Simulation summary

| formula | space group | system | theory | remark | result |
|---|---|---|---|---|---|
| Li(NH3)BH4 | Pnma | H vacancy defect, Wyckoff 4c, x = 0.26, y = 0.25, z = 0.95 | r2SCAN+rVV10 with HSE06 band edges | - | zero-phonon line for hole capture in charge state 0 4.48 eV; reorganization energy for hole capture by the q = 0 defect 2.48 eV; average vibrational quantum for hole capture by a center of charge 0 54 meV; lower limit of the Huang-Rhys parameter for hole capture at q = 0 46.0; classical energy barrier for hole capture by multiphonon emission at charge 0 0.40 eV; emission peak energy for radiative hole capture in charge state 0 2.00 eV |
| alpha-Al2O3 | R-3c | H interstitial defect next to Si substituting for Al | r²SCAN | Si_Al–H_i(-2) has rearranged away from the named sites | binding energy of the complex ((Si_Al-H_i)⁻² formed from Si_Al⁻¹ + H_i⁻¹, positive if bound) 1.53 eV |
| B2AsP | P-4m2 | native P interstitial, optimal growth conditions for forming the defect | r2SCAN with HSE06 band edges | - | charge-state 0 formation energy (EF at the VB maximum) 7.13 eV; charge-state -1 formation energy (EF at the VB maximum) 8.08 eV |
| SmCoIn5 | P4/mmm | (100) surface plane, half a layer of In termination above SmCoIn2 | r²SCAN | - | electron work function 4.1 eV |
| Ag2CdSnSe4 | I-42m | (102) surface, ending in Ag2CdSnSe4 over Ag2CdSnSe4 | r2SCAN+rVV10 | - | γ_surf 0.5 J/m^2 |
| YAl2Si2 | P-3m1 | diffusion of interstitial Al, path: the easiest | r2SCAN on a learned potential's paths | - | E_mig 0.75 eV |
| zinc-blende InP | F-43m | O on P's site next to Se on P's site | HSE | - | binding energy of the complex (EF at the VBM, positive if bound) -0.18 eV; binding energy of the complex (EF at midgap, positive if bound) -0.18 eV |
| Cu2ScInO4 | P-3m1 | Cu vacancy defect, optimal growth conditions for forming the defect | r2SCAN with HSE06 band edges | - | defect formation energy with EF halfway between the VBM and CBM 1.02 eV |